Relaxed structures from a DFT study of an As vacancy near the interface of Al2O3 on In-terminated InAs(001)

They can include metastable forms and reference structures, such as a clean host or a free molecule. Learned potentials proposed many of the starting structures, and made any amorphous part.

A periodic cell (Al62As39H2In48O104, charge -3), relaxed in r2SCAN:
255
Lattice="12.2171 0 0 0 12.2171 0 -0.1269 -0.2775 28.9809" pbc="T T T"
In 3.267 5.499 0.032
In 2.667 0.218 0.338
In 6.3 8.793 0.524
In 11.943 9.062 0.545
In 8.94 6.179 0.613
In 6.132 3.064 0.66
In 9.263 11.836 0.677
As 1.35 4.25 1.438
As 4.427 7.37 1.647
As 1.442 10.629 1.809
As 10.725 1.391 1.908
As 4.372 1.54 1.877
As 7.391 10.65 2.002
As 10.616 7.476 2.127
As 7.53 4.633 2.168
In 2.992 9.011 3.25
In 0.048 5.847 3.306
In 9.139 2.972 3.427
In 2.812 3.066 3.354
In 5.886 -0.006 3.468
In 5.871 6.101 3.532
In 9.037 9.118 3.482
In 0.005 12.127 3.488
As 1.485 7.497 4.825
As 7.537 1.461 4.911
As 10.701 4.449 4.932
As 4.352 4.505 4.949
As 4.434 10.55 4.886
As 1.458 1.485 4.982
As 7.502 7.591 4.961
As 10.593 10.667 4.956
In 5.97 2.986 6.434
In 9.087 6.012 6.414
In 12.131 9.039 6.379
In 9.08 -0.002 6.545
In 2.913 6.051 6.543
In 6.024 9.127 6.493
In 2.973 12.118 6.467
In 12.118 2.932 6.577
As 7.516 4.5 7.898
As 10.615 7.548 7.907
As 1.407 10.601 7.932
As 4.499 1.42 7.99
As 4.521 7.57 7.978
As 7.55 10.639 8.012
As 10.507 1.563 8.143
As 1.387 4.518 8.061
In 2.938 2.947 9.536
In 6.094 6.055 9.519
In 9.005 8.968 9.508
In 3.049 9.171 9.464
In 12.079 12.118 9.496
In 6.05 -0.057 9.588
In 11.982 5.991 9.619
In 9.033 3.281 9.755
As 1.592 7.504 10.809
As 4.595 4.381 10.995
As 10.633 10.491 10.979
As 1.322 1.471 11.059
As 7.591 1.46 11.078
As 7.765 7.289 11.111
As 4.527 10.621 11.081
In 10.304 5.026 11.685
In 3.006 5.947 12.396
In 0.051 8.894 12.38
In 6.123 8.9 12.447
In 2.921 -0.028 12.547
In 9.143 12.072 12.51
In 6.092 2.936 12.71
In 11.927 2.922 12.728
As 10.81 7.111 13.588
As 1.558 4.372 13.988
As 4.463 7.454 13.95
As 1.437 10.507 13.958
As 7.584 10.53 13.952
As 7.647 4.599 14.072
As 4.494 1.323 14.193
As 10.662 1.141 14.3
In 9.346 8.844 14.905
In 8.716 2.575 15.32
In 3.274 3.229 15.524
In 0.029 5.891 15.456
In 2.971 9.083 15.501
In 5.858 5.859 15.606
H 8.248 7.642 15.637
In 5.922 11.8 15.648
In 11.997 11.524 15.704
O 7.195 1.257 15.991
O 11.017 9.692 16.146
O 4.757 10.034 16.159
O 4.067 4.959 16.527
O 11.031 5.003 16.79
O 1.409 6.706 16.948
O 6.421 7.471 16.944
O 1.164 0.045 17.226
Al 5.203 8.691 17.221
O 2.406 2.591 17.345
O 3.796 7.664 17.253
O 8.906 2.594 17.407
O 8.553 9.646 17.401
Al 3.041 6.059 17.496
O 9.778 7.545 17.517
O 1.734 9.603 17.459
Al 8.017 7.926 17.557
Al 7.26 1.313 17.749
O 8.176 5.26 17.745
Al 9.855 5.807 17.699
Al 10.55 9.155 17.758
O 6.015 0.038 17.932
Al 0.936 1.666 17.911
O 11.473 1.811 17.855
Al 1.252 8.06 18.09
Al 1.854 11.111 18.364
O 8.645 0.426 18.474
Al 8.199 3.727 18.539
O 5.792 9.595 18.584
Al 8.705 10.928 18.563
Al 9.97 1.725 18.701
O 6.706 2.747 18.726
O 10.482 10.69 18.746
O 11.898 8.443 18.847
Al 2.929 3.16 18.948
O 2.603 4.907 18.937
O 3.43 11.397 18.927
Al 5.113 11.187 18.954
O 7.619 7.631 19.339
O 5.523 5.1 19.422
O 2.277 7.417 19.378
O 9.968 5.815 19.466
O 1.597 2.142 19.597
O 9.185 3.012 19.852
Al 6.346 6.491 19.896
O 0.798 11.529 19.878
Al 5.797 3.517 20.035
O 8.048 10.218 19.988
O 4.218 2.646 20.082
Al 11.207 11.508 20.119
Al 6.588 9.146 20.19
O 10.607 0.923 20.321
O 0.174 6.179 20.346
O 5.252 7.828 20.32
Al 1.906 5.755 20.385
O 11.519 3.397 20.529
Al 11.618 7.844 20.514
Al 3.529 7.929 20.497
Al 11.082 5.041 20.556
Al 9.002 6.634 20.753
O 5.549 10.771 20.753
O 9.878 8.156 20.94
Al 0.834 2.821 21.023
O 2.981 9.43 21.232
O 7.42 6.076 21.259
Al 1.527 -0.032 21.4
Al 10.079 2.384 21.357
Al 8.937 9.723 21.446
O 3.107 6.516 21.47
O 10.606 10.54 21.501
O 3.285 0.098 21.607
Al 4.218 1.653 21.626
O 6.68 3.574 21.575
O 1.702 4.265 21.556
O 5.914 1.079 21.657
O 10.049 5.544 21.87
O 0.278 8.312 21.924
O 7.349 8.797 21.937
Al 4.084 10.668 21.901
O 0.82 1.428 22.103
Al 6.598 11.728 22.229
O 8.75 1.664 22.341
O 8.275 11.146 22.383
Al 1.645 9.352 22.472
O 0.843 10.961 22.458
Al 7.059 2.172 22.607
Al 7.068 5.142 22.714
O 3.811 2.703 22.923
Al 4.026 6.417 22.939
O 10.935 2.984 22.959
O 5.263 5.166 22.993
Al 11.415 10.786 23.071
O 4.823 7.92 23.167
O 5.352 10.941 23.16
Al 1.482 4.618 23.332
O 0.104 5.646 23.394
Al 6.533 8.155 23.387
Al 8.97 0.206 23.461
O 10.841 0.226 23.496
O 8.434 4.332 23.524
Al 12.051 1.723 23.64
Al 10.402 4.988 23.571
O 3.005 10.411 23.588
O 7.143 0.582 23.792
Al -0.009 7.466 23.774
O 1.766 8.252 23.809
Al 4.767 3.733 23.911
O 2.829 5.603 24.027
O 7.218 6.618 23.978
O 6.315 2.85 24.176
O 11.473 9.398 24.153
O 1.065 3.176 24.255
O 10.444 6.764 24.277
Al 4.253 11.323 24.434
O 4.462 0.698 25.044
O 6.567 9.098 24.961
Al 2.644 9.199 25.04
O 8.929 11.368 24.978
Al 8.327 3.644 25.136
O 0.609 0.936 25.225
Al 6.475 1.298 25.329
O 10.046 4.195 25.344
O 4.478 4.524 25.54
Al 7.479 10.49 25.535
Al 3.406 5.979 25.714
O 0.367 7.562 25.664
Al 7.289 6.405 25.767
O 3.538 7.785 25.76
O 4.204 10.173 25.774
O 8.165 2.024 25.896
Al 1.297 2.498 25.86
Al 11.964 9.302 25.881
Al 10.415 6.918 26.006
O 1.418 10.186 25.976
O 7.231 4.631 26.166
Al 5.179 8.461 26.159
O 6.431 11.754 26.219
O 11.371 10.952 26.415
Al 0.666 11.814 26.405
O 5.789 6.869 26.504
O 8.716 7.107 26.492
Al 4.08 1.398 26.623
Al 9.686 11.187 26.588
O 5.618 2.254 26.692
O 2.75 2.4 26.719
Al 5.637 4.043 26.772
Al 10.892 4.072 26.866
O 10.69 8.468 26.88
O 8.397 9.977 26.937
O 0.175 3.174 27.004
O 2.283 5.69 27.049
O 11.395 5.756 27.045
Al 0.749 6.646 27.145
Al 5.098 10.992 27.116
Al 8.704 1.821 27.617
O 4.027 -0.016 27.741
O 9.459 0.233 27.731
O 5.499 9.408 27.714
Al 9.088 8.585 27.756
O 10.054 2.92 27.916
O 0.95 0.391 27.981
H 9.167 5.09 28.135
O 4.992 4.291 28.393
O 0.935 7.655 28.505
O 7.501 1.701 28.83
In 11.953 2.102 28.823
O 8.004 7.764 28.93
O 10.026 9.77 28.937

A periodic cell (Al62As39H2In48O104, charge +1), relaxed in HSE06:
255
Lattice="12.2171 0 0 0 12.2171 0 -0.1269 -0.2775 28.9809" pbc="T T T"
In 3.301 5.472 0.015
O 10.158 10.005 -0.002
In 2.694 0.173 0.31
In 6.324 8.76 0.481
In 11.949 9.022 0.498
In 6.152 3.012 0.604
In 8.96 6.146 0.561
In 9.27 11.806 0.63
As 1.41 4.205 1.449
As 4.468 7.338 1.648
As 1.467 10.578 1.781
As 10.747 1.339 1.89
As 4.412 1.486 1.859
As 7.428 10.599 1.993
As 7.556 4.583 2.12
As 10.641 7.422 2.092
In 0.114 5.825 3.218
In 3.026 8.98 3.202
In 9.147 2.912 3.344
In 2.871 3.009 3.32
In 9.059 9.043 3.411
In 0.045 12.082 3.428
In 5.911 12.153 3.424
In 5.93 6.057 3.474
As 10.723 4.42 4.829
As 1.526 7.459 4.804
As 1.503 1.427 4.946
As 7.563 1.407 4.885
As 4.431 4.455 4.918
As 4.465 10.502 4.875
As 10.632 10.584 4.891
As 7.526 7.551 4.954
In 9.136 5.942 6.285
In -0.025 9.024 6.317
In 5.998 2.919 6.394
In 12.129 2.915 6.412
In 3.006 12.066 6.422
In 9.064 12.062 6.419
In 3.018 6.03 6.451
In 6.036 9.077 6.467
As 10.571 7.534 7.849
As 10.631 1.378 7.948
As 1.492 4.397 7.929
As 7.554 4.509 7.879
As 1.453 10.554 7.923
As 4.515 1.379 7.971
As 4.563 7.519 8.003
As 7.559 10.574 8.02
In 0.216 6.287 9.117
In 8.8 2.689 9.238
In 2.956 2.858 9.533
In 6.073 5.971 9.544
In 9.069 8.983 9.516
In 3.086 9.147 9.454
In -0.042 12.083 9.491
In 6.019 12.096 9.553
As 1.579 7.529 10.902
As 4.536 4.37 10.994
As 10.63 10.543 10.953
As 7.554 1.427 11.111
As 1.238 1.552 11.071
As 7.735 7.316 11.088
As 4.489 10.636 11.114
In 2.96 5.891 12.45
In 0.017 9.017 12.374
In 11.665 3.178 12.505
In 6.097 8.945 12.512
In 9.169 12.082 12.53
In 2.863 0.059 12.581
In 6.003 2.944 12.681
In 9.352 5.692 12.651
As 1.391 4.385 13.948
As 4.389 7.504 13.9
As 10.869 7.461 13.891
As 7.504 10.65 13.932
As 1.414 10.57 13.983
As 10.681 1.262 14.193
As 4.444 1.403 14.222
As 7.493 4.508 14.219
In 9.205 9.117 15.153
In 8.749 2.523 15.385
In 3.152 3.291 15.545
In 0.05 5.937 15.542
In 2.94 9.138 15.544
In 5.716 6.007 15.634
H 8.245 7.679 15.591
In 11.994 11.657 15.733
In 5.871 11.869 15.725
O 7.169 1.3 16.021
O 4.75 10.076 16.11
O 10.98 9.88 16.248
O 3.993 5.017 16.499
O 10.914 5.134 16.75
O 6.41 7.543 16.898
O 1.402 6.72 16.991
O 3.794 7.698 17.115
O 1.163 0.06 17.223
Al 5.185 8.755 17.208
O 2.366 2.606 17.348
O 8.318 9.781 17.275
O 8.907 2.634 17.423
O 1.737 9.616 17.472
Al 3.036 6.111 17.597
O 9.733 7.703 17.588
Al 7.954 8.051 17.614
Al 9.803 5.928 17.746
Al 7.241 1.337 17.791
O 11.439 1.761 17.789
O 8.163 5.309 17.807
Al 10.712 9.181 17.845
O 5.989 0.057 17.938
Al 0.906 1.67 17.94
Al 1.318 8.069 18.139
Al 1.84 11.134 18.384
O 8.641 0.439 18.452
Al 8.661 10.936 18.537
Al 8.2 3.759 18.568
O 5.707 9.611 18.607
Al 9.966 1.735 18.714
O 6.707 2.774 18.742
O 10.424 10.655 18.796
O 11.982 8.45 18.909
O 3.412 11.451 18.91
Al 2.916 3.129 18.972
O 2.608 4.87 18.954
Al 5.087 11.217 18.997
O 2.44 7.352 19.295
O 7.554 7.689 19.326
O 5.529 5.12 19.438
O 10.018 5.883 19.492
O 1.574 2.125 19.598
O 9.193 3.026 19.855
Al 6.37 6.498 19.927
O 0.771 11.527 19.872
O 8.026 10.208 19.959
O 4.215 2.64 20.091
Al 5.787 3.533 20.059
Al 6.558 9.154 20.207
Al 11.179 11.506 20.151
O 10.603 0.93 20.305
O 0.23 6.184 20.334
Al 1.937 5.69 20.424
O 5.26 7.819 20.358
O 11.531 3.394 20.469
Al 11.132 5.043 20.544
Al 11.626 7.821 20.567
Al 3.554 7.911 20.551
Al 9.065 6.612 20.846
O 5.531 10.78 20.763
Al 0.809 2.794 21.043
O 9.885 8.16 20.96
O 2.968 9.417 21.237
O 7.464 6.075 21.265
Al 1.528 -0.06 21.405
Al 10.084 2.391 21.36
Al 8.915 9.733 21.435
O 3.088 6.506 21.498
O 10.593 10.535 21.522
O 3.283 0.088 21.613
Al 4.218 1.646 21.646
O 6.684 3.583 21.586
O 1.698 4.227 21.571
O 5.916 1.087 21.66
O 10.119 5.532 21.881
O 7.346 8.808 21.94
Al 4.073 10.656 21.925
O 0.291 8.279 21.964
O 0.823 1.395 22.101
Al 6.588 11.742 22.244
O 8.76 1.677 22.348
O 8.263 11.168 22.347
Al 1.649 9.338 22.507
O 0.837 10.934 22.451
Al 7.066 2.176 22.61
Al 7.081 5.147 22.73
O 3.83 2.703 22.938
O 10.986 2.967 22.914
O 5.275 5.171 23
Al 4.027 6.409 22.963
Al 11.416 10.768 23.09
O 4.822 7.916 23.158
O 5.351 10.938 23.166
Al 8.973 0.202 23.441
Al 1.494 4.579 23.354
O 0.127 5.617 23.42
Al 6.53 8.156 23.387
O 10.845 0.214 23.501
O 8.463 4.348 23.524
Al 12.063 1.695 23.641
Al 10.441 4.978 23.592
O 3.008 10.403 23.598
O 7.15 0.586 23.789
Al 0.017 7.439 23.797
O 1.784 8.235 23.838
Al 4.789 3.736 23.916
O 2.839 5.572 24.04
O 7.225 6.625 23.981
O 6.343 2.86 24.188
O 11.495 9.382 24.172
O 1.069 3.136 24.267
O 10.476 6.745 24.295
Al 4.261 11.313 24.446
O 8.93 11.348 24.949
O 6.571 9.089 24.967
O 4.493 0.683 25.061
Al 8.338 3.636 25.125
Al 2.666 9.18 25.061
O 0.618 0.904 25.238
Al 6.491 1.291 25.333
O 10.075 4.151 25.332
O 4.5 4.524 25.549
Al 7.491 10.473 25.536
Al 3.411 5.959 25.718
O 0.383 7.534 25.689
Al 7.322 6.41 25.769
O 3.572 7.758 25.765
O 4.211 10.158 25.781
O 8.175 2.019 25.902
Al 1.313 2.458 25.866
Al 11.988 9.28 25.891
Al 10.459 6.903 26.022
O 1.436 10.159 26.005
O 7.259 4.633 26.166
Al 5.206 8.444 26.163
O 6.455 11.739 26.225
O 11.385 10.926 26.425
Al 0.68 11.785 26.411
O 5.844 6.876 26.545
O 8.756 7.104 26.497
Al 9.704 11.187 26.542
Al 4.104 1.388 26.628
O 5.641 2.249 26.71
O 2.759 2.363 26.734
Al 5.667 4.045 26.765
Al 10.916 4.038 26.853
O 10.742 8.438 26.931
O 8.441 9.965 26.925
O 0.198 3.139 27.021
O 2.312 5.673 27.073
O 11.415 5.718 27.055
Al 5.115 10.983 27.105
Al 0.765 6.611 27.165
Al 8.724 1.8 27.607
O 9.484 0.211 27.715
Al 9.114 8.567 27.749
O 5.511 9.404 27.72
O 4.053 -0.028 27.752
O 10.082 2.89 27.918
O 0.958 0.355 28.002
H 9.162 5.031 28.102
O 5.019 4.266 28.398
O 0.957 7.574 28.557
In 11.949 2.052 28.789
O 7.555 1.659 28.854
O 8.035 7.74 28.939

A periodic cell (Al62As39H2In48O104, net moment 1 μB), relaxed in HSE06:
255
Lattice="12.2171 0 0 0 12.2171 0 -0.1269 -0.2775 28.9809" pbc="T T T"
In 3.301 5.48 0.025
In 2.692 0.177 0.317
In 6.327 8.77 0.493
In 11.953 9.023 0.525
In 6.154 3.032 0.627
In 8.957 6.154 0.585
In 9.286 11.802 0.643
As 1.409 4.214 1.459
As 4.468 7.344 1.654
As 1.466 10.587 1.795
As 10.749 1.347 1.896
As 4.411 1.493 1.862
As 7.432 10.607 1.999
As 7.553 4.596 2.147
As 10.638 7.429 2.113
In 3.018 8.979 3.221
In 2.873 3.013 3.336
In 0.099 5.822 3.256
In 9.157 2.925 3.37
In 9.058 9.054 3.44
In 5.909 12.158 3.434
In 5.91 6.06 3.503
In 0.033 12.083 3.451
As 1.522 7.46 4.819
As 7.561 1.414 4.888
As 10.722 4.421 4.869
As 4.401 4.47 4.949
As 4.462 10.505 4.88
As 10.64 10.574 4.921
As 1.499 1.431 4.951
As 7.518 7.555 4.961
In 9.154 5.994 6.326
In 5.992 2.928 6.396
In 12.183 8.985 6.375
In 3.001 12.07 6.432
In 9.067 12.069 6.426
In 12.182 2.947 6.458
In 2.961 6.026 6.517
In 6.032 9.081 6.48
As 10.642 1.386 7.943
As 7.55 4.52 7.87
As 10.631 7.483 7.91
As 1.45 10.559 7.928
As 4.515 1.384 7.972
As 1.423 4.472 8.015
As 4.562 7.519 8.008
As 7.557 10.584 8.021
In 8.824 2.717 9.229
In 2.93 2.889 9.487
In 9.085 8.957 9.466
In 3.042 9.106 9.461
In 12.157 12.073 9.5
In 11.975 5.873 9.572
In 6.069 5.966 9.552
In 6.018 12.101 9.558
As 1.505 7.458 10.807
As 4.518 4.371 10.992
As 10.632 10.511 10.955
As 7.57 1.439 11.101
As 1.247 1.552 11.055
As 7.748 7.317 11.075
As 4.482 10.621 11.097
In 0.075 8.982 12.341
In 2.936 5.95 12.402
In 11.698 3.168 12.508
In 6.105 8.943 12.495
In 9.183 12.077 12.509
In 2.877 0.058 12.563
In 9.442 5.658 12.552
In 6.014 2.961 12.665
As 1.406 4.413 13.932
As 4.4 7.501 13.892
As 10.88 7.459 13.863
As 7.516 10.645 13.92
As 1.426 10.567 13.965
As 10.684 1.253 14.193
As 4.457 1.404 14.205
As 7.53 4.526 14.179
In 9.221 9.104 15.126
In 8.745 2.529 15.365
In 3.155 3.289 15.519
In 0.042 5.942 15.528
In 2.955 9.139 15.516
In 5.736 5.993 15.604
H 8.26 7.679 15.61
In 12.001 11.639 15.708
In 5.881 11.864 15.704
O 7.172 1.299 16.013
O 4.754 10.076 16.113
O 10.988 9.862 16.24
O 4 5.011 16.482
O 10.931 5.138 16.765
O 6.406 7.535 16.892
O 1.404 6.715 16.987
O 3.786 7.698 17.125
O 1.158 0.062 17.218
Al 5.183 8.746 17.203
O 2.374 2.609 17.336
O 8.316 9.782 17.268
O 8.907 2.629 17.413
O 1.743 9.62 17.466
Al 3.039 6.1 17.566
O 9.736 7.702 17.596
Al 7.956 8.05 17.594
Al 9.809 5.929 17.749
Al 7.249 1.334 17.78
O 11.449 1.787 17.799
O 8.17 5.308 17.81
Al 10.718 9.176 17.837
O 5.999 0.051 17.933
Al 0.913 1.675 17.927
Al 1.331 8.07 18.128
O 8.649 0.437 18.447
Al 1.844 11.137 18.373
Al 8.663 10.932 18.527
Al 8.205 3.754 18.56
O 5.7 9.605 18.605
Al 9.97 1.736 18.706
O 6.714 2.769 18.739
O 10.427 10.65 18.789
O 2.618 4.876 18.944
O 11.99 8.448 18.901
O 3.414 11.459 18.908
Al 2.926 3.134 18.958
Al 5.088 11.216 18.986
O 2.426 7.359 19.311
O 7.553 7.693 19.314
O 5.536 5.117 19.435
O 10.022 5.882 19.495
O 1.584 2.13 19.589
O 9.2 3.026 19.85
Al 6.376 6.499 19.916
O 0.774 11.528 19.867
O 8.028 10.211 19.955
O 4.221 2.641 20.084
Al 5.795 3.531 20.053
Al 11.182 11.505 20.142
Al 6.562 9.152 20.196
O 10.606 0.928 20.301
O 0.232 6.181 20.336
Al 1.944 5.701 20.411
O 5.265 7.815 20.359
O 11.536 3.392 20.482
Al 11.135 5.041 20.546
Al 3.558 7.912 20.549
Al 11.633 7.821 20.558
Al 9.071 6.61 20.847
O 5.534 10.784 20.757
Al 0.823 2.798 21.034
O 9.89 8.159 20.957
O 2.975 9.42 21.235
O 7.468 6.075 21.259
Al 1.529 -0.056 21.397
Al 10.089 2.387 21.357
Al 8.918 9.732 21.428
O 3.096 6.505 21.497
O 10.596 10.536 21.515
O 3.285 0.093 21.608
Al 4.222 1.649 21.639
O 6.689 3.582 21.582
O 1.706 4.232 21.565
O 5.918 1.088 21.657
O 10.121 5.528 21.883
O 7.35 8.807 21.934
Al 4.076 10.662 21.918
O 0.294 8.283 21.957
O 0.825 1.4 22.095
Al 6.591 11.74 22.236
O 8.762 1.673 22.341
O 8.266 11.165 22.346
O 0.841 10.937 22.445
Al 1.653 9.34 22.499
Al 7.07 2.175 22.608
Al 7.084 5.145 22.724
O 3.832 2.706 22.931
O 10.978 2.966 22.922
O 5.28 5.169 22.999
Al 4.033 6.407 22.962
Al 11.419 10.768 23.082
O 4.827 7.914 23.162
O 5.353 10.938 23.161
Al 1.502 4.583 23.348
Al 8.975 0.2 23.44
O 0.132 5.619 23.419
Al 6.535 8.155 23.383
O 10.847 0.213 23.495
O 8.462 4.344 23.523
Al 12.064 1.697 23.637
Al 10.446 4.975 23.592
O 3.01 10.405 23.595
O 7.153 0.584 23.786
Al 0.021 7.442 23.796
O 1.787 8.237 23.829
Al 4.791 3.734 23.915
O 2.845 5.574 24.041
O 7.231 6.624 23.974
O 6.342 2.855 24.182
O 11.498 9.385 24.166
O 1.074 3.139 24.26
O 10.48 6.745 24.291
Al 4.264 11.31 24.442
O 6.574 9.09 24.962
O 8.932 11.349 24.951
O 4.491 0.681 25.054
Al 8.34 3.635 25.126
Al 2.661 9.183 25.058
O 0.613 0.909 25.235
Al 6.493 1.29 25.329
O 10.075 4.157 25.333
O 4.5 4.519 25.548
Al 7.492 10.473 25.534
Al 3.421 5.963 25.722
O 0.392 7.543 25.685
Al 7.316 6.404 25.763
O 3.565 7.765 25.764
O 4.213 10.157 25.778
O 8.179 2.018 25.898
Al 1.313 2.463 25.862
Al 11.985 9.284 25.888
Al 10.45 6.9 26.018
O 1.433 10.166 25.998
O 7.256 4.629 26.164
Al 5.202 8.445 26.157
O 6.453 11.738 26.22
O 11.383 10.93 26.425
Al 0.677 11.791 26.412
O 5.828 6.868 26.52
O 8.748 7.096 26.494
Al 9.701 11.185 26.55
Al 4.105 1.383 26.624
O 5.639 2.244 26.7
O 2.761 2.36 26.724
Al 5.665 4.037 26.767
Al 10.919 4.042 26.854
O 10.73 8.44 26.909
O 8.436 9.962 26.924
O 0.204 3.148 27.018
O 11.418 5.724 27.047
O 2.316 5.681 27.074
Al 5.116 10.98 27.105
Al 0.766 6.62 27.161
Al 8.725 1.805 27.609
O 4.052 -0.032 27.749
O 9.469 0.209 27.72
Al 9.113 8.566 27.748
O 5.513 9.399 27.716
O 10.088 2.889 27.913
O 0.961 0.363 27.999
H 9.181 5.041 28.127
O 5.018 4.266 28.397
O 0.948 7.59 28.548
O 7.545 1.689 28.844
In 11.964 2.07 28.804
O 8.031 7.741 28.933
O 10.039 9.726 28.967
